DFT results

* Ru in place of one Si atom 4.2 Å below the Ru/Si-terminated CsCl-type RuSi(110) surface: r2SCAN+rVV10 on rescaled rev-vdW-DF2 geometries (remark: the same calculation in rev-vdW-DF2 missed its lab check on pure metals) substitution energy of Ru for Si relative to bulk Ru and bulk Si 3.09 eV
* O substituting for one Si atom at a depth of 4.1 Å in Si-terminated NbSi2(10-12), O does not stay on-site when relaxed: r2SCAN+rVV10 on rescaled rev-vdW-DF2 geometries (remark: the same calculation in rev-vdW-DF2 missed its lab check on pure metals) substitution energy ΔE_sub (O reservoir: H2O gas minus H2, Si reservoir: solid Si) 2.66 eV
* Cl substituting for one Al atom at a depth of 1.1 Å in Al-terminated Al3Ti(110), Cl does not stay on-site when relaxed: RPBE on rescaled rev-vdW-DF2 geometries (remark: the same calculation in rev-vdW-DF2 missed its lab check on pure metals) E_sub (Cl from HCl(g) − ½H2(g), Al to Al(s)) 1.30 eV, solute segregation energy (zero at the corresponding site 4.0 Å deep, negative where this site is more stable) -0.87 eV
* I in place of one Sc atom 4.9 Å below the Al/Sc-terminated Al3Sc(111) surface: BEEF-vdW on rescaled rev-vdW-DF2 geometries (remark: the same calculation in rev-vdW-DF2 missed its lab check on pure metals) E_sub (I from HI(g) − ½H2(g), Sc to Sc(s)) 5.51 eV
* O substituted for one Mo atom 4.6 Å beneath the Mo/Si-terminated tetragonal MoSi2(110) surface, O does not stay on-site when relaxed: BEEF-vdW on rescaled rev-vdW-DF2 geometries (remark: the same calculation in rev-vdW-DF2 missed its lab check on pure metals) substitution energy ΔE_sub (O reservoir: H2O gas minus H2, Mo reservoir: solid Mo) 4.16 eV
* Si-terminated IrSi(011) with one Si atom in the surface plane replaced by Mo, lattice constants ordered b < a < c: r2SCAN+rVV10 on rescaled rev-vdW-DF2 geometries (remark: the same calculation in rev-vdW-DF2 missed its lab check on pure metals) substitution energy of Mo for Si relative to bulk Mo and bulk Si 2.80 eV
* Al substituting for one Ni atom 4.0 Å beneath the (111) surface of ferromagnetic Ni: RPBE on rescaled rev-vdW-DF2 geometries (remark: the same calculation in rev-vdW-DF2 missed its lab check on pure metals) Al_Ni defect formation energy (μ_Al from solid Al, μ_Ni from ferromagnetic bulk Ni) -1.46 eV
* W in place of one Ti atom 2.2 Å below the TiN(100) surface: RPBE on rescaled rev-vdW-DF2 geometries (remark: the same calculation in rev-vdW-DF2 missed its lab check on pure metals) substitution energy of W for Ti relative to bulk W and bulk Ti 3.32 eV, solute segregation energy (zero at the corresponding site 4.2 Å deep, negative where this site is more stable) -0.17 eV
* one Cl atom filling a single Ti vacancy 4.7 Å beneath the Si-terminated (111) facet of TiSi2 (C54), off-site relaxation of Cl, indices for a cell with a < b < c: r2SCAN+rVV10 on rescaled rev-vdW-DF2 geometries (remark: the same calculation in rev-vdW-DF2 missed its lab check on pure metals; the clean surface is partly reconstructed) E_sub (Cl from HCl(g) − ½H2(g), Ti to Ti(s)) 6.11 eV
* one carbon atom incorporated on the silicon sublattice of ScSi at 2.1 Å below the scandium-terminated (010) face, axes c < a < b: BEEF-vdW on rescaled rev-vdW-DF2 geometries (remark: the same calculation in rev-vdW-DF2 missed its lab check on pure metals) ΔE_sub for C replacing Si, with μ(C) = E(CH4, gas) − 2 E(H2, gas) and μ(Si) = E(solid Si) per atom 3.34 eV
* Sn_W in a-W2C, averaged over sites: RPBE on r2SCAN geometries (remark: not checked against measurements; a learned potential made the glass) substitution energy with bulk Sn and bulk W as reference states 1.96 eV
* Nb_Ru in a-Ru50Ta50, averaged over sites: PBEsol on r2SCAN geometries (remark: not checked against measurements; a learned potential made the glass; only 2 sites gave a value) substitution energy with bulk Nb and bulk Ru as reference states 0.59 eV
* Ir on Ru's site in amorphous Ru46W28N26, mean over sites: RPBE on r2SCAN geometries (remark: not checked against measurements; a learned potential made the glass; only 2 sites gave a value) substitution energy with bulk Ir and bulk Ru as reference states 0.02 eV
* Si-terminated CoSi2(111) with one Si atom in the surface plane replaced by H, H sits at the side of the vacancy, whose formation is included: RPBE on rescaled rev-vdW-DF2 geometries (remark: the same calculation in rev-vdW-DF2 missed its lab check on pure metals; the thin clean slab is slightly more stable with its upper planes slid; metastable, as the impurity lies lower away from the site) substitution energy (H taken from gaseous ½ H2, Si returned to solid Si) 1.35 eV, solute segregation energy (zero at the corresponding site 6.1 Å deep, negative where this site is more stable) -0.75 eV
* single Ti_Mo defect on a site 4.0 Å under the stepped (321) surface of Mo: RPBE on rescaled rev-vdW-DF2 geometries (remark: the same calculation in rev-vdW-DF2 missed its lab check on pure metals) substitution energy of Ti for Mo relative to bulk Ti and bulk Mo -0.79 eV
* WSi2(112) (tetragonal, Si termination) with Al on one top-plane Si site: RPBE on rescaled rev-vdW-DF2 geometries (remark: the same calculation in rev-vdW-DF2 missed its lab check on pure metals) substitution energy of Al for Si relative to bulk Al and bulk Si -0.28 eV, solute segregation energy (zero at the corresponding site 4.4 Å deep, negative where this site is more stable) -0.47 eV
* one tungsten atom incorporated on the aluminum sublattice of RuAl at 2.1 Å below the Al/Ru-terminated (110) face: r2SCAN+rVV10 on rescaled rev-vdW-DF2 geometries (remark: the same calculation in rev-vdW-DF2 missed its lab check on pure metals; the slab may have a lower magnetic state) substitution energy of W for Al relative to bulk W and bulk Al 0.28 eV, solute segregation energy (zero at the corresponding site 4.2 Å deep, negative where this site is more stable) -0.01 eV
* Br_Rh defect 4.0 Å below the Rh(110) surface: r2SCAN+rVV10 on rescaled rev-vdW-DF2 geometries (remark: the same calculation in rev-vdW-DF2 missed its lab check on pure metals) E_sub (Br from HBr(g) − ½H2(g), Rh to Rh(s)) 3.21 eV, solute segregation energy (zero at the corresponding site 5.2 Å deep, negative where this site is more stable) -0.05 eV
* Ir_W in a-W2C, averaged over sites: DFT-r2SCAN (remark: not checked against measurements; a learned potential made the glass) substitution energy with bulk Ir and bulk W as reference states 0.25 eV
* Hf_Pd defect 4.5 Å below the Pd(111) surface: RPBE on rescaled rev-vdW-DF2 geometries (remark: the same calculation in rev-vdW-DF2 missed its lab check on pure metals) substitution energy of Hf for Pd relative to bulk Hf and bulk Pd -4.07 eV
* Pt_Si in NiSi(010) (Ni/Si-terminated, site depth 1.6 Å), lattice constants ordered b < a < c: r2SCAN+rVV10 on rescaled rev-vdW-DF2 geometries (remark: the same calculation in rev-vdW-DF2 missed its lab check on pure metals; a host atom moved far off its site) substitution energy of Pt for Si relative to bulk Pt and bulk Si 0.56 eV, solute segregation energy (zero at the corresponding site 5.0 Å deep, negative where this site is more stable) -1.05 eV
* Zn_Ir in IrAl(110) (Al/Ir-terminated, site depth 0.3 Å): rev-vdW-DF2 (remark: this method missed its lab check on pure metals) substitution energy of Zn for Ir relative to bulk Zn and bulk Ir 0.54 eV, solute segregation energy (zero at the corresponding site 4.4 Å deep, negative where this site is more stable) -1.44 eV
* Al substituting for one Si atom at a depth of 4.6 Å in Si-terminated NiSi2(111): BEEF-vdW on rescaled rev-vdW-DF2 geometries (remark: the same calculation in rev-vdW-DF2 missed its lab check on pure metals) substitution energy of Al for Si relative to bulk Al and bulk Si -0.78 eV
* Br in place of one Ta atom 3.7 Å below the N-terminated ε-TaN(10-11) surface, Br relaxes off the site: r2SCAN+rVV10 on rescaled rev-vdW-DF2 geometries (remark: the same calculation in rev-vdW-DF2 missed its lab check on pure metals; metastable, as a structure with a displaced host atom lies over 1 eV lower) E_sub (Br from HBr(g) − ½H2(g), Ta to Ta(s)) 9.57 eV
* one nitrogen atom incorporated on the nickel sublattice of NiAl at 1.4 Å below the aluminum-terminated (100) face, N does not stay on-site when relaxed: RPBE on rescaled rev-vdW-DF2 geometries (remark: the same calculation in rev-vdW-DF2 missed its lab check on pure metals; the clean slab may be magnetic) E_sub (N from NH3(g) − 3/2 H2(g), Ni to FM bulk Ni) 0.27 eV
* In_W defect 3.1 Å below the W(100) surface: BEEF-vdW on rescaled rev-vdW-DF2 geometries (remark: the same calculation in rev-vdW-DF2 missed its lab check on pure metals) substitution energy E_sub with InH3 gas minus 3/2 H2 as the In reservoir and solid W as the W reservoir 0.01 eV, solute segregation energy (zero at the corresponding site 4.6 Å deep, negative where this site is more stable) -0.37 eV
* Si-terminated ZrSi2(021) with one Si atom in the surface plane replaced by P, axes c < a < b: RPBE on rescaled rev-vdW-DF2 geometries (remark: the same calculation in rev-vdW-DF2 missed its lab check on pure metals) substitution energy E_sub with PH3 gas minus 3/2 H2 as the P reservoir and solid Si as the Si reservoir -1.08 eV, solute segregation energy (zero at the corresponding site 5.6 Å deep, negative where this site is more stable) -0.90 eV
* single O-for-Nb substitution in the uppermost atomic plane of Nb(110), O does not stay on-site when relaxed: RPBE on rescaled rev-vdW-DF2 geometries (remark: the same calculation in rev-vdW-DF2 missed its lab check on pure metals; metastable, as the impurity lies lower away from the site) substitution energy ΔE_sub (O reservoir: H2O gas minus H2, Nb reservoir: solid Nb) -0.75 eV, solute segregation energy (zero at the corresponding site 4.6 Å deep, negative where this site is more stable) -1.49 eV
* Sb_Ru defect 2.1 Å below the Ru(0001) surface: rev-vdW-DF2 (remark: this method missed its lab check on pure metals) substitution energy E_sub with SbH3 gas minus 3/2 H2 as the Sb reservoir and solid Ru as the Ru reservoir -0.46 eV, solute segregation energy (zero at the corresponding site 4.2 Å deep, negative where this site is more stable) -0.02 eV
* W_Zr in a-Zr41Si11N48, averaged over sites: RPBE on r2SCAN geometries (remark: not checked against measurements; a learned potential made the glass) substitution energy with bulk W and bulk Zr as reference states 2.81 eV
* stepped Ir(211) with one Ir atom at a depth of 4.6 Å replaced by I: BEEF-vdW on rescaled rev-vdW-DF2 geometries (remark: the same calculation in rev-vdW-DF2 missed its lab check on pure metals) E_sub (I from HI(g) − ½H2(g), Ir to Ir(s)) 4.54 eV
* Ru on Ta's site in amorphous Ta4N, mean over sites: DFT-r2SCAN (remark: not checked against measurements; a learned potential made the glass) substitution energy with bulk Ru and bulk Ta as reference states 0.09 eV